Simulation summary

formula & symmetry & case & theory & electron band mass [mₑ] \\
\hline
CrS2 & R3m & sheet, 4 layers & DFT-LDA & 0.87 \\